Calculated properties

Compound	Symmetry	Functional	Result
Sr₂In₄Ga₃Al intermetallic	P-4m2	r2SCAN	mean interband ε″ (800–2500 nm) 24
Mn₂FeI₆ (manganese iron iodide)	C2/m	r2SCAN+U+rVV10	maximum integrated spin magnetization within an atomic sphere 4.62 μ_B
Cs2RbInO3	C2/m	r2SCAN+rVV10 shifted to the HSE06 gap	refractive index extrapolated to infinite wavelength 1.81; ion-clamped dielectric constant 3.26; 589 nm refractive index 1.85; long-wavelength Δn 0.048; birefringence value (Δn) at λ = 589 nm 0.056; Abbe number (νd) 25
EuNiSi₂ (europium nickel silicide)	Cmcm	r2SCAN	5d-projected electron count per Eu site in the occupied bands 2.1; occupied Eu 5d band centre relative to EF -3.29 eV; 4f-projected electron count per Eu site in the occupied bands 6.7; occupied Eu 4f band centre relative to EF -0.42 eV; 3d-projected electron count per Ni site in the occupied bands 8.9; occupied Ni 3d band centre relative to EF -2.44 eV
Ag₄Mg₂F₉ (silver magnesium fluoride)	C2/c	r2SCAN	Mg–F nearest-neighbor distance 1.93 Å; Ag–F nearest-neighbor distance 2.21 Å
AcRu₂Si₂ (actinium ruthenium silicide)	I4/mmm	r2SCAN	mean interband ε″ (800–2500 nm) 18
CoNi₂Pt₆ intermetallic	Fmmm	r2SCAN	ΔHf -0.14 eV/atom
KAg₂NpCl₈ (potassium silver neptunium chloride)	P-1	r2SCAN+rVV10	ΔHf -1.54 eV/atom